First-principles data

Mg₃HfZr₅N₃ in Cm; HISS (remark: doubtful); energy relative to the composition-weighted average of MgZr₂N and MgHf₂N in their C2/m forms -1.459 meV atom⁻¹